Computed values

compound	space group	system	functional	remark	axial ⁹¹Zr hyperfine coupling b (A∥ = a + 2b) [MHz]
monoclinic ZrO2	P21/c	F on O's site next to N on O's site, charge +1, spin 1/2, on the O site with 3 Zr at a mean 2.09 Å and the O site with 3 Zr at a mean 2.09 Å, about C1 symmetry, nucleus: Zr with 6 O at 2.06 to 2.30 Å and 1 N at 2.15 Å, 2.15 Å from the atom with the most spin	HSE06 hybrid DFT	this charge is never the stable one; the isotropic part lacks core polarization	-1.80